{"compound": "clean (10-10) surface of AlN", "system": "surface Al atom (bonded to 3 N, and to N of the adsorbate; level with the adsorbate-free surface's top heavy atom; one of 2 alike) beside reacted SiMe2(NMe2)2 (split into C4H12NSi (on Al and N) and C2H6N (on Al)), coverage = 1.08/nm2", "method": "HSE06 ΔSCF on r²SCAN+rVV10 geometries", "remark": "its lab check passed, but had no case like this; other products may be lower", "core-level Al 2p3/2 binding-energy shift (relative to the substrate's own line) [eV]": 0.13}
{"compound": "amorphous Al2O3 with 7.2 OH groups/nm²", "system": "surface Al atom (bonded to 4 O, and to O of the adsorbate; 1.5 Å below the adsorbate-free surface's top heavy atom) beside reacted HCHO (turned into CH3O2 (with OH from the slab, on Al)), coverage = 0.90/nm2", "method": "HSE06 ΔSCF on r²SCAN+rVV10 geometries", "remark": "one small patch, and a learned potential made the glass; the surface is metastable, as it has a lower form; other products may be lower", "core-level Al 2p3/2 binding-energy shift (relative to the substrate's own line) [eV]": 0.46}
{"compound": "clean (110) surface of RuAl", "system": "surface Al atom (bonded to 6 Ru and 4 Al, and to I of the adsorbate; 0.1 Å below the adsorbate-free surface's top heavy atom; one of 2 alike) beside intact adsorbed SiI4, coverage = 1.00/nm2", "method": "PBEsol ΔSCF on r²SCAN+rVV10 geometries", "remark": "its lab check passed, but had no case like this; at best metastable, as a reacted form is lower", "core-level Al 2p3/2 binding-energy shift (relative to the substrate's own line) [eV]": 0.32}
{"compound": "clean (110) surface of NiAl", "system": "Al atom (bonded to 3 Cl, and to Ni of the surface) of intact adsorbed AlCl3, coverage = 1.08/nm2", "method": "PBEsol ΔSCF on r²SCAN+rVV10 geometries", "remark": "not checked against measurements", "core-level Al 2p3/2 binding-energy shift (relative to Al bonded to 3 Cl in gaseous AlCl3, after adding the adsorbate-free surface's work function) [eV]": -3.78}